Calculated properties

[DFT-PBEsol] palladium platinum selenide PdPt3Se8 (R-3), +0.8% (0001) biaxial strain: V/N = 19.4 Å³ per atom
[r2SCAN+rVV10] V2SnS4Se2 (P3m1): net magnetization = 0.23 μB/atom
[TASK] sodium manganese tin selenide Na2MnSnSe4 (I-4), uniaxial strain ∥ [001]: +2.4%: highest spin magnetic moment among all atomic sites = 4.467 μ_B
[r2SCAN+D3(BJ)-ATM] yttrium gallium oxide Y3GaO6 (R3): V/N = 13.0 Å³ per atom